Computed values

SevenNet-l3i5 (machine-learned potential) run on monoclinic ordered CdSnAs₀.₅Sb₁.₅ (space group C2, no. 5), +1.5% strain applied along the [100] axis finished: total energy per atom referenced to zero strain = 0.653 meV/atom, uniaxial stress σ (positive in tension) = 0.408 GPa
r2SCAN run on tetragonal LaRh₂GaGe (space group I4mm, no. 107) finished: D(E) averaged from about 0.2 eV below to about 0.2 eV above EF = 0.474 states/eV per atom, direction-averaged ωp = 4.276 eV, ħω_p,ab = 3.324 eV, unscreened plasma frequency along c = 5.724 eV, ⟨ρλ⟩ (orientational average) = 15.10 10⁻¹⁶ Ω m², ρλ perpendicular to the c-axis = 23.30 10⁻¹⁶ Ω m²
r2SCAN run on ScMnNi4 (space group F-43m) finished: D(E) averaged from about 0.2 eV below to about 0.2 eV above EF = 0.731 states/eV per atom, spin polarisation near the Fermi level = -64.86 %, largest single-site spin moment (m_max) = 4.118 μB
PET-MAD-S 1.6 (machine-learned potential) run on tetragonal NaLiRaSnSe₄ (space group I4̄, no. 82) finished: transverse wave speed cT in a polycrystalline solid = 1.699 km/s, Debye temperature from elastic constants = 182.0 K
PBEsol run on La2Si3 (space group Imm2) (remark: doubtful) finished: electron-phonon coupling parameter = 0.178, electronic MFP λe (T = 300 K) = 7.777 nm
r2SCAN run on monoclinic Rb₂CaThSe₄ (space group P2/m, no. 10) finished: average distance d_avg from Rb to the 6 nearest atoms = 3.469 angstrom
r2SCAN run on rhombohedral Cd₅Be₃Se₄Te₄ (space group R3m, no. 160) finished: hole effective mass (harmonic mean over directions) = 0.374 mₑ
PET-OMAD-S (machine-learned potential) run on tetragonal Ti₃Pt₂Ga (space group P4/mmm, no. 123) finished: arithmetic mean of the Voigt and Reuss shear moduli = 75.27 GPa, E_Hill = 194.3 GPa, C11 = 250.3 GPa, C12 = 96.40 GPa, C13 = 117.2 GPa, C33 = 230.4 GPa
r2SCAN run on monoclinic ordered CdSi₀.₅Ge₀.₅PBi (space group C2, no. 5) finished: mean atomic volume = 27.3 Å3/atom
HLE16 run on rhombohedral BaHfF₆ (space group R3̄m, no. 166) (remark: doubtful) finished: electron band mass = 7.53 mₑ
PET-MAD-S 1.6 (machine-learned potential) run on hexagonal Sc₂SbTe (space group P6̄m2, no. 187) finished: lowest Γ-point phonon frequency excluding acoustic modes (imaginary reported as negative) = 115.2 cm-1
PBEsol run on rhombohedral Cd₇S₄Se₃ (space group R3m, no. 160) finished: Debye temperature from elastic constants = 200.2 K